{"compound": "AlFe2Ti", "space_group": "P4/mmm, #123", "system": "biaxially strained by -1.5% in the (100) plane", "method": "PBEsol+SOC", "magnetic moment [μB per atom]": 0.13, "measured": "unstrained AlFe2Ti (phase not stated): saturation moment per atom 0.0275 μB (4.2 K)"}
{"compound": "CaFeC", "space_group": "P4/nmm", "method": "TPSS", "electronic density of states near the Fermi level (within about 0.2 eV) [states/eV per atom]": 0.587}
{"compound": "Sn2Fe3", "space_group": "R-3m, #166", "system": "+3% axial strain along [0001] at fixed cross-section", "method": "PBEsol+DMFT", "largest screened d-shell local moment in the paramagnetic phase [μ_B]": 1.587, "maximum short-time (τ = 0) d-shell moment [μ_B]": 2.218, "QP mass enhancement": 3.910}
{"compound": "ZrNAt", "space_group": "Pmmn, #59", "method": "HSE06+D3(BJ)", "calculated Eg (direct) [eV]": 1.572, "directional harmonic mean hole mass ⟨1/mh*⟩⁻¹ [m₀]": 0.287}
{"compound": "LiCrS2", "space_group": "C2/m", "method": "GGA-PBEsol", "remark": "doubtful", "average electron effective mass [m₀]": 0.70}
{"compound": "NbTa3O5", "space_group": "Cm, #8", "method": "r2SCAN meta-GGA", "density [g/cm3]": 11.19, "average nearest-neighbor distance [Å]": 2.115, "unit cell dimension a [Å]": 10.22, "unit cell dimension b [Å]": 4.048, "lattice parameter c [Å]": 6.790, "β angle of the conventional unit cell [degrees]": 130.9}
{"compound": "SnSi8C", "space_group": "R3m, #160", "method": "r²SCAN+SOC", "calculated Eg [eV]": 0.00}
{"compound": "TbTeF", "space_group": "P4/nmm", "method": "MS-B86bl", "remark": "doubtful: the cells may be in different spin or electronic states, so their differences needn't come from the stated change", "electronic density of states near the Fermi level (within about 0.2 eV) [states/eV per atom]": 1.343}
{"compound": "ZnCaSSe", "space_group": "R3m, #160", "method": "DFT-LDA", "remark": "without LO-TO splitting", "highest-frequency Γ mode without LO–TO splitting [cm^-1]": 319}
{"compound": "Hg6S4SeTe", "space_group": "Cm, #8", "method": "Stillinger-Weber (force field)", "bulk modulus [GPa]": 60}
{"compound": "C20H16Br2", "space_group": "P-1, #2", "system": "biaxially strained by -1.6% in the (001) plane", "method": "r²SCAN+D3(BJ)", "elastic strain energy [meV/atom]": 0.373, "mean in-plane stress σ∥ (positive = tensile) [GPa]": -0.391}
{"compound": "SnGe11", "space_group": "C222", "system": "-0.5% biaxial strain in the (010) plane", "method": "r2SCAN meta-GGA", "longest Ge–neighbour distance in the first coordination sphere [Å]": 2.594, "strain along the (010) plane normal [%]": 0.333}
{"compound": "Cu3GeO4", "space_group": "I-42m, #121", "method": "HSE06 hybrid DFT", "remark": "doubtful: it includes the strain energy of another functional's geometry", "E_f [eV atom⁻¹]": -0.86}
{"compound": "FeLa2LiO6", "space_group": "R-3, #148", "method": "HSE06 hybrid DFT", "remark": "not the ground state", "average volume per atom [Å³ per atom]": 11.2}
{"compound": "FeCo4Ni8", "space_group": "C2/m", "system": "at 8 GPa", "method": "r2SCAN meta-GGA", "magnetic moment [μB per atom]": 1.20}
{"compound": "CaGeSe2", "space_group": "Fd-3m", "method": "r2SCAN meta-GGA", "E_f [eV atom⁻¹]": -1.16}